Simulation summary

## PdSe2 [Cmce, orthorhombic]
r2SCAN+rVV10 results
N(E_F): 0.30 per eV per atom